Simulation summary

## SrPdFeAs2 in F222, +2.4% strain applied along the [001] axis
DFT (PBEsol) results
density of states N(E) averaged over approximately EF ± 0.4 eV: 0.585 states/eV per atom
largest single-site spin moment (m_max): 2.260 μB
E_strain: 0.593 meV atom⁻¹
stress along the uniaxial loading direction (positive for tension): 0.634 GPa

## In4Al3P4Sb3 in R3m
PBEsol+D3(BJ) results
remark: doubtful: it includes the strain energy of another functional's geometry
formation energy from the elements: -0.10 eV/atom

## NiAuCuIn in P4222
DFT (r2SCAN) results
formation energy from the elements: -0.08 eV/atom

## MgAg2TiSe4 in I-4
DFT (r2SCAN) results
atomic volume: 26.1 Å3/atom

## HfZr2CrC4 in P-1, C2/m ordering
DFT (r2SCAN) results
unit-cell parameter a: 3.268 Å
unit-cell parameter b: 5.568 Å
c-axis lattice parameter: 5.572 Å
mass density: 8.014 g/cm^3
avg. NN distance rNN: 2.245 Å

## Fe3InSn2 in P6/mmm
DFT (PBEsol) results
magnetization M: 0.00 μ_B/atom

## C2H6Cl5SeTa in Cmc21
rVV10 results
calculated band gap Eg: 2.08 eV

## Ru4CoAu4 in I4/mmm
LDA (VWN) results
density of states N(E) averaged over approximately EF ± 0.2 eV: 1.304 states/eV per atom
DOS spin polarization near EF: -28.70 %
largest single-site spin moment (m_max): 1.831 μB